DFT results

Crystal	Case	Method	Remark	Result
the gas-phase reaction MoCp2 + C6H5OH → MoH(OC6H5)Cp2	second reactant: a molecular model of a phenolic hydroxyl; surface modeled: an oxidised carbon mask, or a resist	ωB97M-V//ωB97X-D3(BJ)	not checked against measurements	reaction enthalpy at 298 K -100.1 kJ/mol; Gibbs energy of reaction at 100 °C and 1 bar -25.1 kJ/mol; Gibbs energy of reaction at 200 °C and 1 bar -4.7 kJ/mol; Gibbs energy of reaction at 300 °C and 1 bar 15.6 kJ/mol; Gibbs energy of reaction at 400 °C and 1 bar 35.7 kJ/mol
gas-phase ligand exchange between SiH<sub>3</sub>N(CH<sub>3</sub>)<sub>2</sub> and BBr<sub>3</sub> to form SiH<sub>2</sub>BrN(CH<sub>3</sub>)<sub>2</sub> and BHBr<sub>2</sub>	-	PW6B95-D3(BJ)//ωB97X-D3(BJ)	not checked against measurements	reaction enthalpy at 298 K -47.7 kJ/mol
gas-phase reaction Rh(CH<sub>2</sub>CHCH<sub>2</sub>)<sub>3</sub> + HBr → Rh(CH<sub>2</sub>CHCH<sub>2</sub>)<sub>2</sub>Br + CH<sub>3</sub>CHCH<sub>2</sub>	-	r²SCAN-D4//ωB97X-D3(BJ)	the same calculation in ωB97M-V missed its lab check on transition metals' reaction enthalpies	reaction enthalpy at 298 K -64.9 kJ/mol
the gas-phase protolysis RuCl4 + HBr → RuBrCl3 + HCl	-	PW6B95-D3(BJ)//ωB97X-D3(BJ)	the same calculation in ωB97M-V missed its lab check on transition metals' reaction enthalpies; a ground state's spin is unsure	reaction enthalpy at 298 K -20.8 kJ/mol
gas-phase ligand exchange between Co(CH<sub>2</sub>CHCH<sub>2</sub>)(CO)<sub>3</sub> and SiH(CH<sub>3</sub>)<sub>3</sub> to form CoH(CO)<sub>3</sub> and Si(CH<sub>2</sub>CHCH<sub>2</sub>)(CH<sub>3</sub>)<sub>3</sub>	-	ωB97M-V//ωB97X-D3(BJ)	not checked against measurements	reaction enthalpy at 298 K 55.7 kJ/mol; Gibbs energy of reaction at 100 °C and 1 bar 41.9 kJ/mol; Gibbs energy of reaction at 200 °C and 1 bar 38.4 kJ/mol; Gibbs energy of reaction at 300 °C and 1 bar 34.8 kJ/mol; Gibbs energy of reaction at 400 °C and 1 bar 31.2 kJ/mol
gas-phase reaction Sc(NH<sub>2</sub>)Cl<sub>2</sub> + NH<sub>3</sub> → Sc(NH<sub>2</sub>)<sub>2</sub>Cl + HCl	-	PBE0-D3(BJ)//ωB97X-D3(BJ)	the same calculation in ωB97M-V missed its lab check on transition metals' reaction enthalpies	reaction enthalpy at 298 K 109.0 kJ/mol
gas-phase reaction Hf(OH)Cl<sub>3</sub> + H<sub>2</sub>O → Hf(OH)<sub>2</sub>Cl<sub>2</sub> + HCl	-	PBE0-D3(BJ)//ωB97X-D3(BJ)	the same calculation in ωB97M-V missed its lab check on transition metals' reaction enthalpies	reaction enthalpy at 298 K 24.8 kJ/mol
gas-phase reaction IrCl3 → IrCl2 + Cl	-	ωB97M-V//PBE0-D3(BJ)	not checked against measurements; spin-orbit coupling is treated only roughly	reaction enthalpy at 298 K 228.4 kJ/mol
gas-phase protolysis TiCpCl2F + HF → TiCpClF2 + HCl	-	PW6B95-D3(BJ)//ωB97X-D3(BJ)	the same calculation in ωB97M-V missed its lab check on transition metals' reaction enthalpies	reaction enthalpy at 298 K -14.8 kJ/mol
gas-phase reaction SiH<sub>2</sub>ClCH<sub>3</sub> + H<sub>2</sub> → SiH<sub>3</sub>Cl + CH<sub>4</sub>	-	r²SCAN-D4//ωB97X-D3(BJ)	-	reaction enthalpy at 298 K -2.9 kJ/mol
the gas-phase protolysis SiBr(OH)3 + H2O → Si(OH)4 + HBr	-	r²SCAN-D4//ωB97X-D3(BJ)	-	reaction enthalpy at 298 K -22.0 kJ/mol
gas-phase ligand exchange between PtHCl(CO)<sub>2</sub> and AlH<sub>3</sub> to form PtH<sub>2</sub>(CO)<sub>2</sub> and AlH<sub>2</sub>Cl	-	PW6B95-D3(BJ)//ωB97X-D3(BJ)	not checked against measurements	reaction enthalpy at 298 K -117.7 kJ/mol